{"formula": "cleavage of the In–Sb bond by H3PO4 in water for the In(OH)2(H2O)-SbH2 cluster model of InSb", "case": "3 additional explicit water molecules, 1 M etchant, pathway in which the metal first binds the incoming group", "xc": "ωB97M-V/C-PCM//B3LYP-D4", "remark": "this method missed its lab check; the metal has fewer neighbors than in many solids, so may react far more easily than its film; the metal may hold too few waters; ωB97M-V's barriers on metals are below measured ones", "activation free energy at 25 °C (largest rise from the reactants or any earlier minimum) [kJ/mol]": 138.9, "common logarithm of the transition-state theory (TST) rate per bond per second in 1 molar etchant at 25 °C": -11.5}
{"formula": "hydrolytic cleavage of the silicon–carbon bond in Si(OH)3-CH2SiH3 (a molecular model for SiC or SiCO) by liquid water", "case": "associative mechanism, in pure water, 3 extra water molecules treated explicitly", "xc": "ωB97M-V/C-PCM//B3LYP-D4", "remark": "this method missed its lab check", "activation free energy at 25 °C (largest rise from the reactants or any earlier minimum) [kJ/mol]": 191.3, "per-bond log10 TST rate (rate in s⁻¹) in water alone at T = 25 °C": -20.7}
{"formula": "Ge–Ge bond oxidation in GeH(GeH3)(OH)-GeH3 (a germanium cluster model) by H2O2 in aqueous solution", "case": "3 additional H2O treated explicitly, etchant at 1 mol dm⁻³, oxidation in one elementary step as an alternative to the lowest route found", "xc": "PBE0-D3(BJ)/SMD//B3LYP-D4", "remark": "this method missed its lab check; ωB97M-V's barriers for Ge and SiGe are far above those from measured etch rates", "activation free energy at 25 °C (largest rise from the reactants or any earlier minimum) [kJ/mol]": 137.2}
{"formula": "NH2OH-induced Si-O bond rupture in the Si(OH)2F-OSiH3 cluster model of SiO2 in aqueous media with the reagent's O as the donor atom", "case": "associative pathway, 3 additional explicit waters, etchant concentration 1 mol/L", "xc": "DLPNO-CCSD(T)/CBS//B3LYP-D4 plus ωB97M-V/SMD solvation", "remark": "this method missed its lab check", "activation free energy at 25 °C (largest rise from the reactants or any earlier minimum) [kJ/mol]": 81.7, "common logarithm of the transition-state theory (TST) rate per bond per second in 1 molar etchant at 25 °C": -1.5}
{"formula": "Si-N bond scission by aqueous H2SO4 in Si(NH2)3-N(SiH3)2 (a model cluster for Si3N4)", "case": "associative mechanism, 3 additional explicit waters, preformed etchant complex at 1 mol/L", "xc": "ωB97M-V/SMD//B3LYP-D4", "remark": "this method missed its lab check; probably overstates the barrier, as another protonated group would leave first; ωB97M-V's Si-N barriers are far below those from measured etch rates", "activation free energy at 25 °C (largest rise from the reactants or any earlier minimum) [kJ/mol]": 83.3, "log10 k (Eyring, per bond, k in s⁻¹, 25 °C, 1 M preassociated etchant)": -1.8}
{"formula": "Si(OSiH3)F2–OSiH3 + H3O⁺(aq) (Si–O acid hydrolysis, SiO2 cluster model)", "case": "associative pathway, 3 additional explicit waters, etchant concentration 1 mol/L", "xc": "r²SCAN-D4/SMD//B3LYP-D4", "remark": "this method missed its lab check; probably too high, as the hydronium must stay beside the bond", "activation free energy at 25 °C (largest rise from the reactants or any earlier minimum) [kJ/mol]": 75.4, "common logarithm of the transition-state theory (TST) rate per bond per second in 1 molar etchant at 25 °C": -0.4}
{"formula": "neutral hydrolysis of the Si-N bond in the silicon oxynitride cluster model Si(OSiH3)2(OH)-NHSiH3 in water", "case": "+3 explicit H2O, pure H2O, associative, not the lowest path found", "xc": "ωB97M-V/SMD//B3LYP-D4", "remark": "this method missed its lab check; ωB97M-V's Si-N barriers are far below those from measured etch rates", "activation free energy at 25 °C (largest rise from the reactants or any earlier minimum) [kJ/mol]": 83.1}
{"formula": "Sc–O bond cleavage in Sc(OH)F(H2O)-OSc(OH)2(H2O) (a cluster model of Sc2O3) by F⁻ in aqueous solution", "case": "3 additional explicit water molecules, 1 M etchant, pathway in which the metal first binds the incoming group", "xc": "PBE0-D3(BJ)/SMD//B3LYP-D4", "remark": "this method missed its lab check; the metal has fewer neighbors than in many solids, so may react far more easily than its film; the metal may hold too few waters; ωB97M-V's barriers on metals are below measured ones; forms with a further bridge, which can be much lower, were left out", "activation free energy at 25 °C (largest rise from the reactants or any earlier minimum) [kJ/mol]": 45.3, "common logarithm of the transition-state theory (TST) rate per bond per second in 1 molar etchant at 25 °C": 4.9}